Computed values

Q: What does r2SCAN+U give for Mg14ZnNiO16 (P4/mmm)?
A: The mean Bader charge (Mg) is 1.74 e, the mean Bader charge (Zn) is 1.30 e, the mean Bader charge (Ni) is 1.25 e and the mean Bader charge (O) is -1.69 e.

Task: estimate the r2SCAN+rVV10 result for Rb2LiSbBr6 (Fm-3m).
Answer: mean Bader charge (Rb) 0.88 e, mean Bader charge (Li) 0.91 e, mean Bader charge (Sb) 1.47 e and mean Bader charge (Br) -0.69 e